Computed values

r2SCAN + Boltzmann transport with a constant mean free path run on CaAuSn (Imm2), relaxed using the r2SCAN functional, a the shortest axis and c the longest (remark: this method missed its lab check; a component's sign depends on the scattering that is assumed; the bands' parts of the mean Hall coefficient nearly cancel, so unequal scattering could change even its sign; so anisotropic that a polycrystal's value can lie far from the mean) finished: ordinary low-field Hall coefficient R_H for B ∥ a at 295 K (negative for electrons) = -5.54 ×10⁻¹⁰ m³/C, 295 K ordinary Hall coeff. (low field, B along b, − for electrons, + for holes) = 16.0 ×10⁻¹⁰ m³/C, low-field ordinary R_H (295 K, H ∥ c) = -9.00 ×10⁻¹⁰ m³/C, directionally averaged low-field Hall coefficient R_0 at T = 295 K = 0.483 ×10⁻¹⁰ m³/C
HSE06 + Boltzmann transport with a constant relaxation time run on Lu3NiGa5 (P-62m), r2SCAN lattice parameters and atomic positions (remark: the same calculation in r2SCAN missed its lab check on Hall coefficients for a constant mean free path; the mean Hall coefficient's sign depends on the scattering that is assumed) finished: ordinary low-field Hall coefficient R_H for B ∥ a at 295 K (negative for electrons) = 6.75 ×10⁻¹⁰ m³/C, low-field ordinary R_H (295 K, H ∥ c) = -1.57 ×10⁻¹⁰ m³/C, directionally averaged low-field Hall coefficient R_0 at T = 295 K = 3.97 ×10⁻¹⁰ m³/C
r2SCAN + Boltzmann transport with a constant relaxation time run on YCu2Sn2 (P4/nmm), r2SCAN lattice parameters and atomic positions (remark: this method missed its lab check on Hall coefficients for a constant mean free path) finished: ordinary low-field Hall coefficient R_H for B ∥ a at 295 K (negative for electrons) = 1.30 ×10⁻¹⁰ m³/C, low-field ordinary R_H (295 K, H ∥ c) = 1.45 ×10⁻¹⁰ m³/C, directionally averaged low-field Hall coefficient R_0 at T = 295 K = 1.35 ×10⁻¹⁰ m³/C
LAK + Boltzmann transport with a constant mean free path run on Li2ZnGe (P63/mmc), r2SCAN lattice parameters and atomic positions (remark: the same calculation in r2SCAN missed its lab check; so anisotropic that a polycrystal's value can lie far from the mean) finished: ordinary low-field Hall coefficient R_H for B ∥ a at 295 K (negative for electrons) = -26.5 ×10⁻¹⁰ m³/C, low-field ordinary R_H (295 K, H ∥ c) = 33.0 ×10⁻¹⁰ m³/C, directionally averaged low-field Hall coefficient R_0 at T = 295 K = -6.66 ×10⁻¹⁰ m³/C
HSE06 + Boltzmann transport with a constant mean free path run on Cu (Fm-3m), r2SCAN lattice parameters and atomic positions (remark: the same calculation in r2SCAN missed its lab check) finished: ordinary R_H at 295 K (low-field limit, negative if electron-like) = -0.375 ×10⁻¹⁰ m³/C
r2SCAN + Boltzmann transport with a constant mean free path run on A15 Mo3Ga (Pm-3n), r2SCAN lattice parameters and atomic positions (remark: this method missed its lab check) finished: ordinary R_H at 295 K (low-field limit, negative if electron-like) = -2.08 ×10⁻¹⁰ m³/C
HSE06 + Boltzmann transport with a constant mean free path run on Hf3P2 (Pnma), r2SCAN structure, axes b < c < a (remark: the same calculation in r2SCAN missed its lab check) finished: ordinary low-field Hall coefficient R_H for B ∥ a at 295 K (negative for electrons) = -7.84 ×10⁻¹⁰ m³/C, 295 K ordinary Hall coeff. (low field, B along b, − for electrons, + for holes) = -24.4 ×10⁻¹⁰ m³/C, low-field ordinary R_H (295 K, H ∥ c) = -7.08 ×10⁻¹⁰ m³/C, directionally averaged low-field Hall coefficient R_0 at T = 295 K = -13.1 ×10⁻¹⁰ m³/C
r2SCAN + spin-orbit coupling + Boltzmann transport with a constant mean free path run on Ni5Sb2 (C2/m), r2SCAN-relaxed structure, b < c < a (remark: the same calculation in r2SCAN missed its lab check; the mean Hall coefficient's sign depends on the scattering that is assumed) finished: directionally averaged low-field Hall coefficient R_0 at T = 295 K = 0.006 ×10⁻¹⁰ m³/C